Simulation summary

compound & symmetry & method & energy of formation [eV per atom] \\
\hline
CuGeO3 & C2/m & r2SCAN+U+rVV10 & -1.43 \\
orthorhombic tantalum niobium nitride (Ta$_{2}$NbN$_{3}$) & Cmcm & DFT (r2SCAN) & -1.27 \\
trigonal cuprous phosphate & P-3m1 & r2SCAN+rVV10 & -1.28 \\
trigonal AlSi$_{2}$S & P-3m1 & hybrid DFT (HSE06) & -0.49 \\